First-principles data

A (11-20)-oriented surface of CsICl$_{2}$ [R-3m, rhombohedral] (12.0 Å thin film) was studied in PBE+D3(BJ), where its ionization energy equals 5.70 eV.

Within DFT (PBEsol), a (100)-oriented surface of Nb$_{2}$CO$_{2}$Se [P2$_{1}$, monoclinic] (5.4 Å thin film) is found to have an ionization energy of 5.23 eV.